Computed values

Task: estimate the transition-state theory on optB88-vdW//r2SCAN+rVV10 result for the reaction SiH3(NSi2H6) → SiH3* + NSi2H6* on bare Cu(111) (0.88 nm² cell, gas at 10 Pa) (remark: r2SCAN+rVV10 missed its lab check on sticking probabilities; with estimated vibrations).
Answer: log10 of the rate constant of the reaction from the adsorbed state in s⁻¹ (250 °C) 2.8

Q: What does DFT-HSE06 give for the V_O–V_Si pair in sinoite (Si2N2O) (charge 0, spin 1, about C1 symmetry, nucleus: N with 2 Si at 1.69 Å, with the most spin) (remark: the ground state is unsure)?
A: The net p spin on the atom (in its PAW sphere) is 0.504 electrons.

Task: estimate the r2SCAN ΔSCF on r2SCAN+rVV10 geometries result for an O atom (bonded to Si and Ti of the surface) of reacted N2O (split into N2 (on Ti) and O (on Si and Ti)) on clean C54-TiSi2(001) slab (surface coverage 0.64 nm⁻²) (remark: its lab check passed, but had no case like this; the thin slab distorts; the surface is metastable, as it has a lower form; other products may be lower).
Answer: core-level O 1s binding energy (from the Fermi level, calibrated to one measured line) 529.87 eV

Q: What does r2SCAN+rVV10 give for Ta_5 on tetragonal W2N (β-Mo2N type), clean (001) surface (lowest-lying isomer found, unreacted with the support) (remark: this method missed its lab check; rests on an intact structure that is metastable against reacting with the surface; the slab's magnetism may be an artefact; the surface is metastable, as it has a lower form)?
A: The binding energy per atom against isolated adatoms (positive if bound) is 0.84 eV, the energy to detach one atom as an isolated adatom is 1.02 eV, the energy per atom relative to the bulk metal is 0.75 eV, the binding energy per atom against free atoms (positive if bound) is 7.56 eV and the energy to split into adsorbed clusters of 3 and 2 atoms is 1.96 eV.